First-principles data

| Formula | Space group | System | Functional | Remark | Result |
|---|---|---|---|---|---|
| non-crystalline Ga-Zn oxide of metal composition Ga:Zn = 1:5 | - | Zn atom (bonded to 3 O; 3.91 Å from the defect) at an O vacancy holding one H (charge -1; as H on metal; the missing O was bonded to 4 Zn; nearest metals Zn at 1.6 Å, Zn at 1.8 Å, Zn at 1.8 Å, Zn at 2.5 Å and Zn at 3.4 Å) | DFT-r2SCAN | not checked against measurements; a learned potential made the glass; metals trap two of the electrons, and in HSE06 such forms are almost never as stable as charge +1; without the cell's charged background, about 0.2 eV higher per unit of positive charge; with the core hole its sign may differ | initial-state contribution to the Zn 1s binding energy shift from the average over Zn atoms in the defect-free film 0.72 eV; Zn 1s BE shift (initial state only, same atom, defective minus pristine) 0.15 eV |
| In-Ga-Zn oxide (amorphous, 1:2:1 metal atomic ratio) | - | Ga atom (bonded to 4 O; 2.60 Å from the defect) at an O vacancy with one H 3.3 Å away (charge -1; as H on metal; the missing O was bonded to 2 Ga and 1 Zn; the metals nearest to the vacant site are In at 1.5 Å, Ga at 1.8 Å, Zn at 2.1 Å, In at 3.2 Å and Ga at 3.3 Å) | DFT-r2SCAN | not checked against measurements; a learned potential made the glass; metals trap two of the electrons, and in HSE06 such forms are almost never as stable as charge +1; without the cell's charged background, about 0.2 eV higher per unit of positive charge; with the core hole its sign may differ | initial-state contribution to the Ga 1s binding energy shift from the average over Ga atoms in the defect-free film -0.17 eV; Ga 1s BE shift (initial state only, same atom, defective minus pristine) 0.02 eV |
| polar orthorhombic (Pca21) Hf₀.₅Zr₀.₅O₂ with Al on 6.25% of the cation sites and F on 3.12% of the anion sites | - | stress-free, one quasi-random Hf15Zr15Al2O62F2 cell, uniform polarization reversal with oxygen crossing the cation planes, through Pbcm | DFT-r2SCAN | not checked against measurements | polarisation switching barrier 153.4 meV per formula unit; energy of the polarization-reversed state with respect to the starting state, for a fixed dopant arrangement 2.6 meV per formula unit; c-axis spontaneous polarization, half the polarization change on switching 73.4 μC/cm2 |
| an extra Y atom in amorphous SiOCN with 11% H | - | mean over cells' lowest sites | PBEsol on r²SCAN geometries | not checked against measurements; the glass is a bond-switching model | (3+/+) charge transition level above the VBM 0.76 eV |
| bare, unpassivated (101) surface of the anatase polymorph of TiO₂ | - | S atom (bonded to H and C, and to Ti of the surface) of intact adsorbed EtSH, coverage 0.86 per nm² | HSE06 ΔSCF on r²SCAN+rVV10 geometries | its lab check passed, but had no case like this | EB(S 2p3/2) (adsorbate-free surface E_vac = 0, calibrated to one experimental line) 169.06 eV |
| otherwise H-terminated Ge(001)-(2×1) | - | reaction SiH3Cl(g) → SiH3* + Cl* (dissociative adsorption; SiH3 goes to the Ge atom and Cl to the Sn atom) at the two atoms of one dimer (bare Ge and bare Sn), 2.56 nm² cell | r²SCAN+rVV10 | - | TS distance between the Si and Ge atoms that become bonded 2.77 Å; TS distance between the Cl and Sn atoms that become bonded 2.62 Å; R(Si-Cl) in the transition-state geometry, bond broken 2.34 Å; lower bound on the imaginary frequency of the transition state 176 1/cm |
| a shorted capacitor of polar (Pca21) Hf0.5Zr0.5O2 (001) between O-ended IrO2(100) electrodes | - | 8 cation planes thick, ordered alloy, rutile IrO2 strained to fit the film, abrupt single-domain model, polarization counted from cubic fluorite, with 1/2 O added and 1/2 H added for each outermost cation at its top interface, at the top electrode | PBEsol with a finer k-mesh on r²SCAN+rVV10 geometries | the same calculation in r2SCAN+rVV10 missed its lab check; sensitive to spin; includes any change in the interface's bonding | electron barrier change ΔΦn upon polarization switching (away from the electrode minus toward it) 0.08 eV |
| W(CH₃)₅F + HF → W(CH₃)₄F₂ + CH₄ (gas-phase protonolysis) | - | - | r²SCAN-D4//ωB97X-D3(BJ) | the same calculation in ωB97M-V missed its lab check on transition metals' reaction enthalpies | 298 K reaction enthalpy -168.5 kJ mol⁻¹ |
| reaction Al(CH3)2Cl* → Al(CH3)Cl* + CH3* on Al-terminated RuAl(100) precovered with 2.5 acac per nm² | - | 1.61 nm² cell, acac: acetylacetonate | rev-vdW-DF2 | this method missed its lab check on clean surfaces' barriers; the saddle has no imaginary mode on a rigid slab; it binds differently on the clean surface; the clean surface's cell may differ in width | coverage-induced shift of the transition-state energy from its clean-surface value, both relative to the gas phase 0.10 eV |
| YAG (Y₃Al₅O₁₂) | Ia3̄d | Rh at the Al position, on the 16a site with 6 O neighbours at a mean 1.92 Å | DFT-r2SCAN | - | closest rhodium–oxygen distance, charge state 0 2.05 Å; Δr(Rh) from the lattice site, q = 0 0.00 Å; closest rhodium–oxygen distance, charge state -1 2.10 Å; Δr(Rh) from the lattice site, q = -1 0.00 Å; closest rhodium–oxygen distance, charge state -2 2.26 Å; Δr(Rh) from the lattice site, q = -2 0.13 Å |
| Ga dangling bond (backed by three N) with added SH near the interface of Al2SiO5 on GaN(0001) | - | 0.8 Å into the GaN from interface 1, the Ga face, (0001), of GaN against Al2SiO5 | HISS | one site in one model; the site was built around H, so may be tight; a lower structure may be missing; a nearby site is lower; a lower state of another sort isn't counted; its depth differs with its charge; not checked against measurements | E_bind (>0 = bound) relative to free SH•, charge +1 before and after -1.08 eV |
| reactant complex of the gas-phase protolysis MoH2Cp2 + CH3CH(CH3)OH → MoH(CH3CH(CH3)O)Cp2 + H2 | - | singlet | r²SCAN-D4//ωB97X-D3(BJ) | not checked against measurements | enthalpy at 298 K with respect to the infinitely separated reactants -29.9 kJ mol⁻¹ |
| rhombohedral LaAlO3 | R-3c | F on O's site next to N on O's site, charge 0 | DFT-r2SCAN | - | net Bader charge of one oxygen atom located 4.9 Å from the centre of the defect -1.57 e |
| H-doped Σ5 (310)[001] symmetric tilt grain boundary in fcc Al | - | interstitial, 0.99 solute atoms per nm² | r²SCAN + Landauer transport | this method missed its lab check on pure metals' clean boundaries; may not be converged | solute-induced increase in specific grain boundary resistance 0.009 fΩ m²; AR 0.354 fΩ m²; mean probability of electron backscattering at the interface 33.7 %; ballistic Landauer conductance per unit area 0.9516 ×10¹⁵ S/m² |
| H at an interstitial site near the interface between (001)-oriented bixbyite In₂O₃ and an amorphous Al₂O₃ overlayer | - | 2.6 Å into the bixbyite In2O3 from interface 2, bonded to 1 O at charge +1, bonded to 1 Al + 1 In at charge -1 | DFT-HSE06 | one site in one model; one charge is only metastable; not converged with the cell's size; its depth differs with its charge; this method missed its lab check | ε(+1/-1) relative to the valence band maximum of bixbyite In₂O₃ 3.42 eV; transition level below conduction band of bixbyite In2O3 (+1/-1) -0.82 eV; thermodynamic transition level ε(+1/-1) relative to the valence band maximum of amorphous Al₂O₃ 2.98 eV; trap level (+1/-1) below EC of a-Al₂O₃ 2.46 eV |
| initially bare Si(100), with buckled dimers (p(2×2)), after adding 13.5 F per nm² | - | one impact of a neutral 25 eV Ar atom, incident along the normal, aimed at a point 0.1 Å from the highest atom, which is F, on a line that passes 0.10 Å from F 1.0 Å above the top and 1.01 Å from Si 0.2 Å below the top, slab at 0 K | r²SCAN molecular dynamics | one trajectory, not a mean | minimum projectile–F distance along the trajectory 1.54 Å; minimum projectile–Si distance along the trajectory 2.49 Å; max. recoil energy (target Si atoms) 10.03 eV; max. recoil energy (target F atoms) 17.64 eV |
| O_i near the o-Hf₀.₅Zr₀.₅O₂(100)/a-Al₂O₃ interface | - | 4.4 Å into the amorphous Al2O3 from interface 1, bonded to 3 Al at charge 0, bonded to 3 Al at charge -2 | DFT-HSE06 | one site in one model; its depth differs with its charge | total spin moment in charge state -2 0.00 Bohr magnetons; length of the shortest bond formed by the O atom, with Al, charge state -2 1.726 Å; atomic charge of O in the intrinsic atomic orbital basis, charge state -2 -0.93 e |
| amorphous In-Zn oxide (In:Zn = 5:1) | - | In atom (bonded to 5 O; 3.39 Å from the defect) at an O vacancy holding one H (charge +1; as H on metal; the missing O was bonded to 3 In; nearest metals In at 2.0 Å, In at 2.3 Å, In at 2.3 Å, Zn at 3.0 Å and In at 3.4 Å) | HSE06 on r²SCAN geometries | such values missed their lab check, which had only other elements; a learned potential made the glass | ¹¹⁵In quadrupolar coupling constant C_Q -137 MHz |
| interstitially incorporated Sn in amorphous Ru₇₂B₂₈ | - | relaxed from the largest voids, mean over sites | DFT-r2SCAN | a learned potential made the glass | Bader charge of Sn at rest 0.71 e; volume enclosed by the zero-flux surfaces around Sn at its equilibrium site 14.8 Å^3; Sn magmom, relaxed site 0 Bohr magnetons; d_min(Sn–X) at rest, X = any neighbouring atom 2.54 Å |
| In-Ga-Zn oxide (amorphous, 4:1:1 metal atomic ratio) | - | O atom (bonded to 2 In and 1 Ga; 3.77 Å from the defect) at interstitial H (charge -1; as a hydroxyl; nearest metals In at 2.6 Å, In at 2.7 Å, In at 2.7 Å, In at 3.0 Å and In at 3.1 Å) | HSE06 on r²SCAN geometries | such values missed their lab check; a learned potential made the glass; it may ionize in a larger cell; metals trap two of the electrons, and in HSE06 such forms are almost never as stable as charge +1 | ¹⁷O quadrupolar coupling constant C_Q 5.68 MHz |
| tetragonal rutile SnO₂ | - | Mn at the Sn position, charge +1, spin 2, about C2v symmetry, nucleus: O with 1 Mn at 1.92 Å and 2 Sn at 2.09 to 2.11 Å, 1.92 Å from the atom with the most spin, mean of 4 alike | DD-PBE0 on HSE06 geometries | - | isotropic ¹⁷O hyperfine constant A_iso -1.12 MHz; anisotropic ¹⁷O hyperfine coupling constant b (A∥ = a + 2b) -3.80 MHz; oxygen-17 quadrupole coupling constant (QCC) 6.22 MHz; integrated spin magnetization in the atom's Voronoi volume 0.034 electrons |
| ScAl7N8 | Cm | Ir on Sc's site, an ordered alloy | DD-RSH-CAM | - | closest iridium–nitrogen distance, charge state -3 2.05 Å; Δr(Ir) from the lattice site, q = -3 0.63 Å; closest iridium–nitrogen distance, charge state -4 2.09 Å; Δr(Ir) from the lattice site, q = -4 0.65 Å |
| interstitial H near the interface of SiO2 on GaN(1-100) | - | 0.1 Å into the amorphous SiO2 from interface 1, bonded to 1 N at charge +1, bonded to 1 N at charge -1 | DFT-HSE06 | one site in one model; the H stays a proton, with its electrons on the stack's own atoms; this method missed its lab check | A_iso(69Ga) of the atom with the highest spin population, q = 0 2020.4 MHz |
| the gas-phase oxidative addition Ru(dmbd)(CO)2 + H2S → RuH(dmbd)(SH)(CO)2 | - | dmbd: 2,3-dimethylbutadiene | ωB97X-D3(BJ) | a species has a lower, rearranged form; the path may end in a higher isomer of the product | entropy change of the reaction at 298 K and 1 bar -160.4 J/(mol K); vibrational zero-point term in ΔrH 9.0 kJ mol⁻¹ |
| 4H-SiC | P6₃mc | Mg at the Si position neighboring P at the C position, 4H polytype, charge +2, spin 3/2, on the quasi-cubic site of C and the quasi-cubic site of Si, about C3v symmetry, nucleus: Si with 4 C at 1.85 to 1.93 Å, 1.89 Å from the atom with the most spin, mean of 3 alike | DFT-HSE06 | the isotropic part lacks core polarization | smallest-magnitude principal value of the ²⁹Si hyperfine tensor 7.00 MHz; median-magnitude eigenvalue of A(²⁹Si) 9.41 MHz; silicon-29 hyperfine interaction along the principal axis of strongest coupling 9.50 MHz |
| α-Al₂O₃ | - | Ca at the Al position neighboring Cu at an interstitial site, charge +2, spin 1, about C1 symmetry, nucleus: O with 1 Cu at 1.92 Å and 4 Al at 1.95 to 2.11 Å, 1.92 Å from the atom with the most spin | r²SCAN on HSE06 geometries | in a test radical the isotropic part was over 25% off the all-electron value | isotropic ¹⁷O hyperfine constant A_iso -22.3 MHz; anisotropic ¹⁷O hyperfine coupling constant b (A∥ = a + 2b) -15.3 MHz |
| B impurity in the (111) Σ7 twist grain boundary of FCC Cu | - | substituting on the most open Cu site, one solute atom per 1.16 nm² | DFT-r2SCAN | this method missed its lab check | impurity segregation energy, bulk Cu interstitial site as zero (negative = exothermic segregation) -0.52 eV |
| NiSi₂ | Fm3̄m | vacancy-mediated Na diffusion, on Si's site, paired with a vacancy of Si | optB86b-vdW on r²SCAN geometries | not checked against measurements; activation energies built on it missed their lab check | Em (3D) 1.32 eV; E_saddle,max (solute hops) − E_min (solute–vacancy pair) 1.32 eV |
| zinc blende CdTe | - | Cl at the Te position neighboring In at the Cd position, charge 0, C3v symmetry, atom: the defect's Cl, with 3 Cd and 1 In as neighbours | DFT-r2SCAN | - | largest eigenvalue of the on-site force-constant matrix (all other atoms held fixed) 2.35 eV/Å²; self-force constant along the middle principal axis with the rest of the lattice frozen 2.33 eV/Å²; on-site IFC (softest axis, other atoms fixed) 1.81 eV/Å² |
| Hf at an Ti site in a-TiB₂ | - | mean over sites | RPBE on r²SCAN geometries | not checked against measurements; a learned potential made the glass; sites were chosen for an easy hop of the host's atom | attractive interaction energy with a neighbouring Ti vacancy (negative if repulsive) 0.16 eV; energy barrier for hopping into an adjacent Ti vacancy 1.70 eV; activation energy of the vacancy hop relative to that of Ti itself (difference in barriers minus vacancy binding) -0.13 eV |
| model 3 of an O vacancy near the interface of SiO₂ on polar 4H-SiC faces | - | 3.8 Å into the amorphous SiO2 from interface 1, the Si face, (0001), of 4H-SiC against SiO2, at a site bonded to 2 Si | HISS | one site in one model; includes a wider rearrangement of the stack; the carrier is trapped on other atoms nearby; its rebonding leaves an atom further out short of a bond; not converged with the cell's size; the same calculation in HSE06 missed its lab check | U_eff = E(q+1) + E(q−1) − 2E(q) at q = +1 -0.91 eV |
| HfSi₂ | Cmcm | C49 structure, axes c < a < b, in shear on (100) along [001], other stresses relaxed | DFT-r2SCAN | - | min. phonon freq. (7% shear strain, small-supercell q-points, excl. Γ acoustic modes, imaginary if < 0) 2.89 THz; min. phonon freq. (10.5% shear strain, small-supercell q-points, excl. Γ acoustic modes, imaginary if < 0) 2.56 THz |